HISS+SOC run on trigonal HfZrO (space group P3m1) finished: density of states within about 0.4 eV of the Fermi energy = 0.193 states/eV per atom
r2SCAN run on orthorhombic Ti2Nb2Mo5 (space group Immm) finished: density of states within about 0.4 eV of the Fermi energy = 0.921 states/eV per atom, ΔE_mix vs. I4/mmm Nb4Mo5 and I4/mmm Ti4Mo5 = 5.959 meV per atom
HSE06 run on SrZnIn3 (space group Fmm2) finished: density of states within about 0.4 eV of the Fermi energy = 0.245 states/eV per atom
HSE12s run on Li3MnPt4Sn4 (space group P-43m) (remark: not the ground state) finished: density of states within about 0.4 eV of the Fermi energy = 0.413 states/eV per atom, spin polarization near the Fermi level = -3.90 %, largest local magnetic moment (spin contribution) = 4.550 Bohr magnetons, ΔE_mix vs. F-43m LiPtSn and F-43m MnPtSn = 5.937 meV per atom